Computed values

crystal; symmetry; system; theory; closest ruthenium–selenium distance, charge state -1 [angstrom]; ruthenium displacement from the lattice site in the -1 charge state [angstrom]
cubic Zn3MgSe4; P-43m, cubic; ruthenium at the magnesium position, ordered alloy; HSE; 2.51; 0.00